With r2SCAN+rVV10, we obtain for Cl2 on the bare CoSi2(111) surface, terminated by a complete Si-Co-Si trilayer (coverage 0.91 per nm², reacted: split into 2 × Cl (on Co and Si), 1 Cl-Cl bond opened) a non-local dispersion part of the adsorption energy of -0.28 eV.
Calculations on polar orthorhombic (Pca21) HfO2 with La on 3.12% of the cation sites and Nb on 3.12% of the cation sites (stress-free, one quasi-random Hf30LaNbO64 cell) with DFT (PBEsol) yield a mean static relative permittivity at constant strain of 23.5, an εaa(0) at fixed strain, a being the long axis of 20.9, a static dielectric constant along b at fixed strain of 26.1 and a clamped static relative permittivity along the polar axis c of 23.5.
Calculations on the reaction O-H* + Hf(OiPr)4 → O-Hf(OiPr)3* + iPrOH (Hf(OiPr)4 = tetraisopropoxohafnium) on β-Si3N4(0001) surface with OH and NH densities of 6.0 and 6.0 nm⁻², respectively (surface cell area 1.50 nm²) with r2SCAN+rVV10 (remark: the slab has a lower form) yield a transition-state Bader charge of the reacting H atom of 0.65 e and a transition-state Bader charge of the reacting Hf atom of 2.67 e.
With scalar-relativistic r2SCAN, we obtain for the mercury–bismuth neutral-atom pair in isolation (ΔE = E_pair − ΣE_atom, lowest electronic state identified) (remark: not checked against measurements; lacks spin-orbit coupling, which matters here) an E_int at R = 1.2 Å of 179.8 eV, an E_int at R = 1.3 Å of 118.1 eV, an E_int at R = 1.4 Å of 77.19 eV, an E_int at R = 1.5 Å of 50.62 eV, an E_int at R = 1.6 Å of 33.26 eV and an E_int at R = 1.8 Å of 14.32 eV.
Calculations on a surface Ru atom (bonded to 9 Ru, and to Ru of the adsorbate; level with the adsorbate-free surface's top heavy atom) beside intact adsorbed RuCp2 on uncovered (0001) face of ruthenium (adsorption density 0.99 nm⁻²) with PBEsol ΔSCF on r2SCAN+rVV10 geometries (remark: its lab check passed, but had no case like this; partly dissociated, with a bond stretched by over 18%; at best metastable, as a reacted form is lower) yield a Ru 3d5/2 BE (vs. EF, one-point calibration to experiment) of 279.68 eV and a binding energy offset of the ruthenium 3d5/2 photoemission peak from the substrate's own peak of -0.31 eV.
With HSE06 on r2SCAN geometries, we obtain for an H atom (neighbours Ga at 1.64 Å (which has 4 O), Zn at 1.76 Å (4 O); nearest O at 2.50 and 2.52 Å) at interstitial H (charge -1; as H on metal; nearest metals Ga at 1.6 Å, Zn at 1.8 Å, Ga at 3.0 Å, Ga at 3.3 Å and Zn at 3.4 Å) in amorphous In-Ga-Zn oxide (In:Ga:Zn = 1:3:2) (remark: such values missed their lab check, which had only other elements; a learned potential made the glass; usually not the lowest form at this charge) a ²H quadrupole coupling C_Q (eQV_zz/h) of 0.084 MHz and a ηQ of 0.17.
With r2SCAN ΔSCF on r2SCAN+rVV10 geometries, we obtain for a surface Si atom (bonded to 3 Si, and to Ir of the adsorbate; 0.2 Å above the adsorbate-free surface's top heavy atom) beside the adsorbed product of the step Si-H* + Ir(acac)3 → Si-Ir(acac)2* + Hacac on Si(100)-(2×1), with one H on each dimer atom (coverage 0.85 per nm²) (remark: its lab check passed, but had no case like this; the product may have lower forms) an EB(Si 2p3/2) (adsorbate-free surface E_vac = 0, calibrated to one experimental line) of 104.28 eV, a binding energy offset of the silicon 2p3/2 photoemission peak from the substrate's own peak of 0.43 eV, a Si 2p3/2 initial-state shift vs. the substrate line of 0.37 eV and a Si 2p3/2 final-state shift vs. the substrate line of 0.06 eV.
Calculations on the reaction Si-H* + BCl3 → Si-Cl* + BHCl2 on H-covered Si0.5Ge0.5(100)-(2×1) in which both atoms of every dimer carry one H each (surface cell area 1.22 nm²) with rev-vdW-DF2//r2SCAN+rVV10 (remark: r2SCAN+rVV10 missed its lab check on barriers; one random arrangement of the alloy) yield a barrier height measured from the adsorbed state of 0.52 eV and an apparent activation energy relative to the separated reactants of 0.25 eV.
Calculations on tetrakis(dimethylamido)hafnium adsorbed on a full inhibitor layer of trimethoxy(propyl)silane (bound by Si(nPr)(OMe)3 + H* → SiC5H13O2* + CH4O; 2.5 per nm²) on amorphous HfO2 with 6.7 OH per 100 Å² of surface (10 Pa gas pressure, 1.19 nm² cell) with transition-state theory on rev-vdW-DF2//r2SCAN+rVV10 (remark: not checked against measurements; one patch of a glass that a learned potential made; with estimated vibrations) yield a log10 of the equilibrium fractional coverage by the intact molecule at 250 °C, ignoring reactions of -10.5.
With r2SCAN-D4//PBE0-D3(BJ), we obtain for the gas-phase reaction BiH2I → BiH + HI (remark: not checked against measurements; spin-orbit coupling is treated only roughly) a 298 K reaction enthalpy of 106.3 kJ/mol.
Calculations on Cu(CH3C(CH2)CH3) adsorbed on Al-terminated θ-CuAl2(001) with rev-vdW-DF2 yield a net charge of the adsorbed species by Bader analysis of -0.57 e, a work function change upon adsorption at one adsorbate per 1.46 nm² of -0.40 eV and a highest unscaled harmonic adsorbate frequency ω_max of 3112 cm^-1.
With r2SCAN + T-matrix, we obtain for F at an interstitial site in α-Al2O3 (charge state -1) (remark: not checked against measurements; the defect's scattering is probably a little low; a weak resonance can come from the cell's size) a frequency of resonant phonon scattering of 5.4 THz.
Calculations on the reaction [C5HF6O2]* + Mo(CO)6 → [C5HF6O2]Mo(CO)5* + CO at a full inhibitor layer of hexafluoroacetylacetone (enol) (bound by Hhfac → C5HO2F6* + ½ H2; 2.0 per nm²) on clean (110) facet of W (10 Pa gas pressure, 1.48 nm² cell) with transition-state theory on optB88-vdW//r2SCAN+rVV10 (remark: not checked against measurements; from a constrained structure, not a true saddle; other bonds change too; the top may be a constrained point on the way into the layer; with estimated vibrations) yield a common logarithm of the net per-site reaction rate in s⁻¹ at 150 °C, competition from other reactions ignored of -6.3, a common logarithm of the net per-site reaction rate in s⁻¹ at 250 °C, competition from other reactions ignored of -5.5 and a common logarithm of the net per-site reaction rate in s⁻¹ at 350 °C, competition from other reactions ignored of -4.9.
Calculations on a C atom (in C2H6N; bonded to 3 H and N; one of 2 alike) of reacted Ti(NMe2)4 (split into C6H18N3Ti (on O and Zn) and C2H6N (on Ga)) on bare amorphous InGaZnO4 (coverage 0.86 per nm²) with PBEsol ΔSCF on r2SCAN+rVV10 geometries (remark: not checked against measurements; one small patch, and a learned potential made the glass; other products may be lower) yield a C 1s photoemission binding-energy shift ΔEb from the C site bonded to 3 H and N in an isolated TDMAT molecule of 0.19 eV.
With scalar-relativistic LDA, we obtain for the aluminum–antimony neutral-atom pair in isolation (ΔE = E_pair − ΣE_atom, lowest electronic state identified) (remark: not checked against measurements; the basis may hold a barely bound electron too tightly) an E_int at R = 0.4 Å of 2339.2 eV.
Calculations on the gas-phase reaction CoCp(CO)(N2) → CoCp(N2) + CO with CCSD(T)//PBE0-D3(BJ) (remark: a ground state's spin is unsure; a large T1 diagnostic) yield a bond-breaking enthalpy at 298 K of 161.3 kJ/mol.
With rev-vdW-DF2, we obtain for H loss from SiH3* to give SiH2* and H* on the Si-terminated (210) facet of TiSi (axis convention b < c < a) (remark: this method missed its lab check) an activation barrier relative to the adsorbed reactant of 0.23 eV.
With r2SCAN+rVV10 on r2SCAN geometries, we obtain for cleavage fracture along a (111) sheet of H_i defects in cubic Al (Fm-3m) (Γ_H = 3.63 nm⁻² (1 per 4 primitive 2D cells), cell charge q = 0, cleaved between atomic planes spaced by 2.30 Å) a relaxed ΔW_sep per H atom (bulk-to-surface E_seg, negative if embrittling) of -0.62 eV and a relative change in relaxed work of separation with respect to the pure crystal of -16.4 %.
Calculations on *SiHBr → *SiH + *Br over Mo(321) with rev-vdW-DF2 (remark: this method missed its lab check; no saddle, as the path falls straight to the products) yield a peak energy of the proposed reaction pathway with respect to the adsorbed reactant of 0.08 eV.
Calculations on Cu substituting for Al at the Σ3 (111)[1-10] symmetric tilt grain boundary in CsCl-type RuAl (6.49 solutes per nm² of boundary) with r2SCAN meta-GGA yield a nearest-neighbor Cu-Ru distance (shortest) of 2.64 Å, a nearest-neighbor Cu-Al distance (shortest) of 3.08 Å, a Cu solute Bader net charge of 0.09 e and an additional expansion perpendicular to the boundary plane vs. the clean boundary of -0.03 Å.
With RPBE//rev-vdW-DF2, we obtain for CHCHC adsorbed on Si/Ti-terminated C54-TiSi2(131) (axes a < b < c) (remark: the same calculation in rev-vdW-DF2 missed its lab check) an E_form using CH4 gas and H2 gas as references of 4.06 eV.
With PBEsol on r2SCAN geometries, we obtain for Cu_i in amorphous TiB2 (largest-void insertion with ionic relaxation, mean of the per-site values) (remark: not checked against measurements; a learned potential made the glass; the glass settled further at some sites) a dissolution energy relative to bulk Cu of -0.21 eV.
Calculations on V_O near the a-HfO2/a-SiO2 interface, model 2 (1.2 Å into the amorphous SiO2 from interface 1, total charge 0, reaction: Si-Si + a free H atom → Si• + H-Si, or a bridge of H) with r2SCAN meta-GGA (remark: one path at one site in one model; not checked against measurements) yield an energy of the initial state relative to the neutral site alone and a free H atom of -0.08 eV, an energy of the transition state relative to the neutral site alone and a free H atom of -0.03 eV and an energy of the final state relative to the neutral site alone and a free H atom of -0.75 eV.
Calculations on an H atom (of a hydroxyl; nearest O at 1.008 and 1.61 Å; its O has Zn at 2.00 Å (which has 3 O), Zn at 2.03 Å (4 O), Zn at 2.08 Å (5 O)) at interstitial H (charge -1; as a hydroxyl; nearest metals Zn at 2.3 Å, Zn at 2.3 Å, Zn at 2.6 Å, Zn at 2.7 Å and Zn at 2.9 Å) in In-Zn-O in the amorphous phase (In:Zn at. ratio 1:5) with LAK on r2SCAN geometries (remark: such values missed their lab check, which had only other elements; a learned potential made the glass; it may ionize in a larger cell; metals trap two of the electrons, and in HSE06 such forms are almost never as stable as charge +1) yield a ²H quadrupole coupling C_Q (eQV_zz/h) of 0.176 MHz and a ηQ of 0.09.
Calculations on the reaction Al(CH3CH(CH2)CH3)2(Me-amd)* → Al(CH3CH(CH2)CH3)(Me-amd)* + CH3CH(CH2)CH3* on Al/Rh-terminated RhAl(110) (Me-amd: N,N'-dimethylacetamidinate) with r2SCAN+rVV10//rev-vdW-DF2 (remark: the same calculation in rev-vdW-DF2 missed its lab check) yield an activation barrier relative to the adsorbed reactant of 0.38 eV and a TS energy vs. gas-phase reactant of -1.96 eV.
With r2SCAN+rVV10, we obtain for the reaction OH* + Hacac → acac* + H2O (Hacac = acetylacetone (enol)) on (0001) surface of wurtzite CoO bearing 5.7 bridging OH groups per square nanometre, representing cobalt native oxide (surface cell area 1.40 nm²) (remark: this method missed its lab check on barriers) a barrier height measured from the adsorbed state of 0.10 eV and an apparent activation energy relative to the separated reactants of -0.79 eV.
Calculations on Cu(111) with 1/4 ML of substitutional Ti in the topmost layer with RPBE (remark: the added element's arrangement is assumed) yield an E_vac − EF of 4.15 eV.
With HSE06 + Boltzmann transport with a constant mean free path, we obtain for Heusler Ni2VAl (r2SCAN-relaxed structure) (remark: the same calculation in r2SCAN missed its lab check; the lattice has imaginary phonons at 295 K in one or more functionals) an effective carrier density derived from the magnitude of the averaged Hall coefficient at 295 K of 2.24 ×10²² cm⁻³ and a Hall mobility at 295 K normalized to a 1 nm mean free path of 2.40 cm² V⁻¹ s⁻¹.
With HSE06 on r2SCAN geometries, we obtain for an O atom (bonded to 1 In, 1 Ga and 1 Zn; 2.74 Å from the defect) at an O vacancy holding one H (charge +1; as H on metal; the missing O was bonded to 1 In and 2 Ga; nearest metals In at 1.9 Å, Ga at 2.4 Å, Ga at 2.7 Å, Zn at 3.2 Å and Zn at 3.3 Å) in non-crystalline In–Ga–Zn oxide with [In]:[Ga]:[Zn] = 2:1:1 (remark: such values missed their lab check; a learned potential made the glass) a ¹⁷O quadrupolar coupling constant C_Q of 5.75 MHz.
With CCSD(T)//ωB97X-D3(BJ), we obtain for gaseous PH2Br (name: bromophosphine) (remark: not checked against measurements) an adiabatic ionization energy of 9.54 eV, an adiabatic electron affinity (AEA) of 0.94 eV and a negative-ion vertical detachment energy of 2.36 eV.
With PBE0-D3(BJ)//ωB97X-D3(BJ), we obtain for dissociative electron ionisation of an isolated GeH3F molecule giving neutral GeH2F, H⁺ and 2 outgoing electrons (remark: not checked against measurements) a thermochemical onset at 0 K of 17.08 eV.
With r2SCAN meta-GGA, we obtain for an O atom (bonded to 3 In; 2.73 Å from the defect) at an O vacancy holding two H (charge +2; as one H on metal and a hydroxyl; the missing O was bonded to 4 In; nearest metals In at 1.9 Å, In at 2.2 Å, In at 2.3 Å, In at 2.5 Å and In at 3.7 Å) in amorphous In2O3 (remark: not checked against measurements; a learned potential made the glass; without the cell's charged background, about 0.2 eV higher per unit of positive charge; with the core hole its sign may differ) an initial-state O 1s core-level binding energy shift relative to the O average in the defect-free film of 0.12 eV and an initial-state O 1s core-level binding energy shift relative to the same atom in the defect-free structure of 0.13 eV.